First-principles data

According to rev-vdW-DF2, a sheet of CdPb₂O₂Cl₂ (C2/m) (2-layer) has a cleaving energy of 0.35 J/m^2.
According to mBEEF, Al₂NiTi (Cmcm) has a density of electronic states g(E) within roughly 0.2 eV on either side of the Fermi level of 0.534 states/eV per atom.
According to WC, the (001) surface of ScSeS (C2/m) (15.1 Å film) has an electron affinity of 4.44 eV.
At the PBEsol level, Pb_In (site 2 of 2) in Al₃In₃B₂N₈ (Cmm2) (substituted fraction x = 1/6) (remark: doubtful) shows a total magnetic moment per cell of 0.500 μ_B and a maximum local spin moment of 0.072 μ_B.